Calculations on a (10-10) slab of FePt2 (about 13 Å thick, with Cr for the outermost Fe) with r2SCAN meta-GGA yield a density of states within about 0.2 eV of the Fermi level of 0.820 states/eV per atom, a spin polarisation near the Fermi level of -4.64 % and a largest spin moment on one atom of 3.554 μB.

With r2SCAN meta-GGA, we obtain for the AuIn8Bi2(100) surface [C2/m] (8.5 Å film) a density of states within about 0.2 eV of the Fermi level of 0.485 states/eV per atom.

With DFT (PBEsol), we obtain for the FeCu2Al4(101) surface [I4/mmm] (7.6 Å film) a density of states within about 0.2 eV of the Fermi level of 0.599 states/eV per atom.

With HSE06 hybrid DFT, we obtain for the Ge3Te4(001) surface [C2/m] (12.4 Å film) a density of states within about 0.2 eV of the Fermi level of 0.298 states/eV per atom.

With r2SCAN meta-GGA, we obtain for the Hf4CuZn3(110) surface [P4/mmm] (11.4 Å film) a density of states within about 0.2 eV of the Fermi level of 0.886 states/eV per atom.

With r2SCAN meta-GGA, we obtain for ScNi2Al2 [P4/nmm] a density of states within about 0.2 eV of the Fermi level of 0.588 states/eV per atom.

Calculations on the 9R copper(0001) surface (12.4 Å film) with OFR2 yield a density of states within about 0.2 eV of the Fermi level of 0.325 states/eV per atom.

With r2SCAN meta-GGA, we obtain for the CoPtZn2(110) surface [Fm-3m] (6.2 Å film) a density of states within about 0.2 eV of the Fermi level of 0.469 states/eV per atom and a largest spin moment on one atom of 1.867 μB.

Calculations on the (010) surface of Ti2TaAl3 [Cmmm] (17.8 Å film) with DFT-LDA yield a density of states within about 0.2 eV of the Fermi level of 0.758 states/eV per atom.

Calculations on diyttrium carbide electride [R-3m] with DFT-LDA (remark: doubtful: the average over energy may be far from the value at the Fermi level itself, and can even change the other way) yield a density of states within about 0.2 eV of the Fermi level of 0.939 states/eV per atom.

With r2SCAN meta-GGA, we obtain for the MgCdTe2(010) surface [C2/m] (10.5 Å film) (remark: doubtful) a density of states within about 0.2 eV of the Fermi level of 0.135 states/eV per atom.

Calculations on a (110) film of La3Zn2Al (about 13 Å thick, with Cd for the outermost Al) with r2SCAN meta-GGA yield a density of states within about 0.2 eV of the Fermi level of 0.732 states/eV per atom.

Calculations on the MgTi4InN2(11-20) surface [P-6m2] (7.6 Å film) with r2SCAN meta-GGA yield a density of states within about 0.2 eV of the Fermi level of 0.711 states/eV per atom.

Calculations on the (110) surface of Sc3Au2Cu [P4/mmm] (9.4 Å film) with r²SCAN+rVV10+SOC yield a density of states within about 0.2 eV of the Fermi level of 0.822 states/eV per atom.

With HSE06 hybrid DFT, we obtain for the La6RhCo2(11-20) surface [P-31m] (10.4 Å film) a density of states within about 0.2 eV of the Fermi level of 0.739 states/eV per atom.

Calculations on V2W7 [P-3m1] with DFT (PBEsol) yield a density of states within about 0.2 eV of the Fermi level of 0.386 states/eV per atom.

Calculations on the Sc2TiB6(10-10) surface [P6/mmm] (13.9 Å film) with r2SCAN meta-GGA yield a density of states within about 0.2 eV of the Fermi level of 0.304 states/eV per atom.

Calculations on a sheet of Fe2Ga2S5 [P63/mmc] (2 layers) with rVV10 (remark: not the ground state; doubtful: the cells may differ in a second way, such as a distortion that only some of them made, so their differences needn't come from the stated change) yield a density of states within about 0.2 eV of the Fermi level of 0.545 states/eV per atom.

With HSE06 hybrid DFT, we obtain for the (100) surface of Co2NiAl [I-4m2] (5.4 Å film) a density of states within about 0.2 eV of the Fermi level of 0.250 states/eV per atom, a spin polarisation near the Fermi level of 10.78 % and a largest spin moment on one atom of 1.816 μB.

Calculations on the (001) surface of HfPo [Fm-3m] (5.9 Å film) with r2SCAN meta-GGA (remark: doubtful) yield a density of states within about 0.2 eV of the Fermi level of 1.028 states/eV per atom.

With HSE06 hybrid DFT, we obtain for the WSTe(001) surface [F-43m] (15.2 Å film) a density of states within about 0.2 eV of the Fermi level of 0.486 states/eV per atom.

With optB88-vdW, we obtain for a sheet of TiSnSSe3 [Cm] (2 layers) a density of states within about 0.2 eV of the Fermi level of 0.263 states/eV per atom.

With DFT (PBEsol), we obtain for the Hf2NbWC4(010) surface [C2/m] (6.3 Å film) a density of states within about 0.2 eV of the Fermi level of 0.439 states/eV per atom.

Calculations on a nanosheet of KOsOBr4 [C2/m] (1 layer) with rVV10 (remark: doubtful) yield a density of states within about 0.2 eV of the Fermi level of 1.070 states/eV per atom and a largest spin moment on one atom of 0.000 μB.

With TM, we obtain for a (10-10) slab of SrMgGa4 (about 12 Å thick (on the ordered crystal's own axes), with Pb for the outermost Ga) (remark: doubtful) a density of states within about 0.2 eV of the Fermi level of 0.420 states/eV per atom.

Calculations on the NiCu2Sn4(001) surface [C2/m] (15.4 Å film) with HSE06 hybrid DFT yield a density of states within about 0.2 eV of the Fermi level of 0.313 states/eV per atom.

Calculations on the (010) surface of BaCaFeN2 [C2/m] (4.9 Å film) with r2SCAN meta-GGA (remark: not the ground state) yield a density of states within about 0.2 eV of the Fermi level of 0.148 states/eV per atom, a spin polarisation near the Fermi level of 97.57 % and a largest spin moment on one atom of 2.117 μB.

Calculations on the SrPd2Ge2(100) surface [I4/mmm] (8.7 Å film) with DFT-LDA yield a density of states within about 0.2 eV of the Fermi level of 0.574 states/eV per atom.

Calculations on the FeCo3Pd3(010) surface [Imm2] (3.5 Å film) with HSE06 hybrid DFT yield a density of states within about 0.2 eV of the Fermi level of 0.296 states/eV per atom, a spin polarisation near the Fermi level of -10.43 % and a largest spin moment on one atom of 3.378 μB.

Calculations on SrCa5Zn4 [P4/mmm] with DFT (PBEsol) yield a density of states within about 0.2 eV of the Fermi level of 0.803 states/eV per atom.

Calculations on Ag2TcBr6 [R-3] with r²SCAN+rVV10 yield a density of states within about 0.2 eV of the Fermi level of 1.052 states/eV per atom.

With HISS, we obtain for the Ta5Au(100) surface [Cmmm] (5.1 Å film) a density of states within about 0.2 eV of the Fermi level of 0.617 states/eV per atom.